amorphous gallium-zinc oxide (1:5 Ga:Zn), Zn atom (bonded to 4 O; 3.49 Å from the defect) at interstitial H (charge -1; as H on metal; nearest metals Zn at 1.6 Å, Zn at 1.8 Å, Zn at 3.1 Å, Zn at 3.2 Å and Ga at 3.3 Å); LAK on r2SCAN geometries (remark: such values missed their lab check; a learned potential made the glass; usually not the lowest form at this charge); ⁶⁷Zn quadrupolar coupling constant C_Q -19.2 MHz
gaseous SiF2(iPr-amd), name: (N,N'-diisopropylacetamidinato)difluorosilicon; ωB97M-V//ωB97X-D3(BJ) (remark: not checked against measurements); adiabatic electron affinity including structural rearrangement of the anion 1.90 eV
HfSiO4 (space group I41/amd), P on Si's site next to Ti on Hf's site, charge -2, C1 symmetry; HSE06 at r2SCAN's lattice; mean P–O distance (defect P to 3 O neighbours) 1.569 angstrom
bare Si(111), with adatoms and rest atoms (2×2), etch step CH3Cl(g) → CH3 (on 1 Si) + Cl (on 1 Si) (CH3Cl breaking its C-Cl bond), 1.54 nm² cell; HSE06-D3(BJ)//r2SCAN+rVV10 (remark: not checked against measurements); reaction barrier with respect to the adsorbed reactant 0.44 eV; transition-state energy vs. reactants at infinite separation 0.02 eV; reverse activation barrier, E_a,rev 3.53 eV; highest overall barrier between any state and a later state on the energy profile 0.44 eV
WF6 adsorbed on hydroxylated α-Al2O3(0001), with 5.1 terminal OH and 5.1 bridging OH per nm², coverage 0.73 per nm², intact; r2SCAN+rVV10 (remark: at best metastable, as a reacted form is lower in r2SCAN+rVV10); distortion energy of the surface on adsorption 1.42 eV; deformation energy of the adsorbate 2.18 eV; interaction energy of adsorbate and substrate frozen in their adsorbed geometries -4.73 eV; nonlocal dispersion contribution to the adsorption energy -0.36 eV
beta-Si3N4, Tc incorporated on the Si sublattice, charge +2, spin 1/2, about Cs symmetry, nucleus: N with 2 Si at 1.79 Å and 1 Tc at 1.85 Å, 1.85 Å from the atom with the most spin; DD-PBE0 on HSE06 geometries; ¹⁴N isotropic hyperfine coupling constant 6.23 MHz; nitrogen-14 anisotropic hyperfine parameter (A∥ − a)/2 10.9 MHz; ¹⁴N quadrupole coupling constant e²qQ/h -1.32 MHz; atomic spin population (Voronoi partitioning) 0.197 electrons
monoclinic ZrO2 (space group P21/c, No. 14), Al-Ca pair (Al_{Zr}–Ca_{Zr}), net charge -3 e; r²SCAN (remark: such values missed their lab check); initial-state O 1s core-level binding energy shift relative to the pristine crystal for an atom 0.9 Å from the defect center -1.46 eV; initial-state O 1s core-level binding energy shift relative to the pristine crystal for an atom 2.2 Å from the defect center -0.62 eV; initial-state O 1s core-level binding energy shift relative to the pristine crystal for an atom 2.4 Å from the defect center -0.70 eV; initial-state O 1s core-level binding energy shift relative to the pristine crystal for an atom 2.5 Å from the defect center -0.82 eV; initial-state O 1s core-level binding energy shift relative to pristine bulk for an atom 3.1 Å from the defect center (3rd highest value among 3 inequivalent site types at that distance) -1.02 eV; oxygen 1s initial-state chemical shift in binding energy, referenced to the perfect lattice, for the atom with the 2nd highest value among 3 distinct kinds lying 3.1 Å from the centre of the defect -0.76 eV
amorphous ZrO2 on an amorphous SiO2 substrate, Si atom (bonded to 4 O at 1.61 to 1.64 Å; 3.5 Å from the defect's centre; 2.4 Å into the amorphous SiO2 from the interface) at interstitial H (charge +1; 2.0 Å into the amorphous SiO2 from the interface) in a stack; HSE (remark: one small model of the interface); ground-state intrinsic atomic orbital (IAO) charge on the silicon atom 1.80 e
reactant-complex minimum on the gas-phase potential energy surface for the oxidative addition Ni(CO)3 + PH3 → NiH(PH2)(CO)3, 2S+1 = 1; ωB97X-D3(BJ) (ωB97X-V for some structures); entropy with respect to the infinitely separated reactants (298 K, 1 bar) -144.7 J/(mol K)
3C-SiC, B-vacancy pair (B_{C}–V_{C}), 3C polytype, charge 0, spin 1/2, about Cs symmetry, nucleus: Si with 3 C at 1.87 to 1.92 Å, with the most spin; PBEsol on HSE06 geometries (remark: not a gapped ground state in this method; the isotropic part lacks core polarization); ²⁹Si a_iso -74.0 MHz; anisotropic ²⁹Si hyperfine constant b (A∥ = a + 2b) -9.26 MHz
amorphous indium-zinc oxide (5:1 In:Zn), O atom (bonded to 4 In; 3.19 Å from the defect) at interstitial H (charge +1; as a hydroxyl; nearest metals In at 2.6 Å, In at 2.7 Å, In at 2.8 Å, In at 2.9 Å and In at 3.1 Å); LAK on r2SCAN geometries (remark: such values missed their lab check; a learned potential made the glass); C_Q (e²qQ/h) of ¹⁷O 2.10 MHz
amorphous SiO2 surface model (OH coverage = 4.1 nm⁻²), band of the Si-O stretch of OH bonded to Si (mixed with the Si-O stretch of O bonded to Hf and Si; the higher in wavenumber of 2 such; one mode per cell) at the reacting site after the step O-H* + O-HfBr3* → (O)2HfBr2* + HBr (earlier: HfBr4 binds at O-H and loses Br as HBr), simulation cell of 1.5 nm²; r2SCAN+rVV10 (remark: one small patch, and a learned potential made the glass; the product may have lower forms); average length of the bonds undergoing the stretching vibration 1.606 angstrom; axial component of the bond's Cartesian interatomic force constant 29.5 eV/Å²; proportion of the band due to the named motion 44 %
hydroxylated monoclinic HfO2(001) surface (7.6 bridging OH/nm²), surface Hf atom (bonded to 6 O, and to O of the adsorbate; 1.0 Å below the adsorbate-free surface's top heavy atom) beside intact adsorbed hexafluoroacetylacetone (enol), at a coverage of 0.95/nm²; HSE06 ΔSCF on r2SCAN+rVV10 geometries (remark: its lab check passed, but had no case like this; at best metastable, as a reacted form is lower; less sure for a transition metal in a compound); Hf 4f7/2 core-level shift with respect to the substrate line -0.01 eV
W(110) with a terrace I density of 0.9 per nm², etch step *W + *I → WI(g) (the W is an adatom, and takes I from the terrace), cell area 1.13 nm²; transition-state theory on r2SCAN+rVV10 (remark: not checked against measurements; a higher saddle may lie on the way; the products lie above the transition state; the saddle may be that of another motion); log10 k for crossing the barrier at 25 °C (k in s⁻¹) 0.7; log10 k for crossing the barrier at 250 °C (k in s⁻¹) 5.7; log10 k for crossing the barrier at 600 °C (k in s⁻¹) 8.4
reaction AlH3(N(CH3)3)* → AlH3* + N(CH3)3* on Al/Co-terminated CoAl(110) precovered with 3.3 CH2CHCH2 per nm², A = 0.91 nm²; rev-vdW-DF2 (remark: this method missed its lab check on clean surfaces' barriers; the clean surface was searched harder than the layer; only an estimate, as no saddle converged); change in apparent activation energy relative to the clean surface, both measured from the gas phase 0.37 eV
interstitial O near the a-Al2O3/a-In3GaZn2O8 interface, 2.3 Å from interface 1 on the amorphous Al2O3 side, 2 O neighbours at q = +2, 1 Al, 1 In and 1 Zn neighbours at q = -2; HSE (remark: one site in one model; a metastable level; its depth differs with its charge; this method missed its lab check; includes rebonding); vertical defect level above the valence band edge of amorphous In3GaZn2O8, charge state -2 to -1 0.45 eV; energy gained by relaxing the defect in charge state -1 from the geometry of charge state -2 1.40 eV; offset ΔQ of the potential energy minima in the configuration coordinate diagram, -1/-2 13.3 amu^½ Å